DFT results

| formula | symmetry | functional | result |
|---|---|---|---|
| Y5AgAl4 | P4/mmm | DFT (r2SCAN) | interband ε2 (3 eV) 14; interband ε2 (5 eV) 4.3 |
| Hf₃NiIr₂GaAl₂ | Amm2, no. 38 | DFT (r2SCAN) | interband ε2 (0.5 eV) 24; interband ε2 (0.75 eV) 20; interband ε2 (1 eV) 25; interband ε2 (1.25 eV) 33; interband ε2 (1.5 eV) 37; interband ε2 (2 eV) 22 |
| Zn₂GaAl₆ | C2/m, no. 12 | DFT (r2SCAN) | interband ε2 (3 eV) 5.6; interband ε2 (5 eV) 1.3 |
| Hf₂ZrC₂ | R-3m, no. 166 | DFT (r2SCAN) | interband ε2 (3 eV) 14; interband ε2 (5 eV) 8.6 |
| La₃GaBr₃ | Pm-3m, no. 221 | r2SCAN+rVV10 | interband ε2 (3 eV) 3.8; interband ε2 (5 eV) 3.6 |
| CaGaSi | I41md | DFT (r2SCAN) | interband ε2 (3 eV) 14; interband ε2 (5 eV) 7.6 |
| ScMgCu4In2 | P4/mmm | DFT (r2SCAN) | interband ε2 (0.5 eV) 68; interband ε2 (0.75 eV) 39; interband ε2 (1 eV) 35; interband ε2 (1.25 eV) 30; interband ε2 (1.5 eV) 32; interband ε2 (2 eV) 23 |
| Sr₂Cu₃ZnSn₄ | P-4m2, no. 115 | DFT (r2SCAN) | interband ε2 (0.5 eV) 51; interband ε2 (0.75 eV) 26; interband ε2 (1 eV) 18; interband ε2 (1.25 eV) 14; interband ε2 (1.5 eV) 13; interband ε2 (2 eV) 8.6 |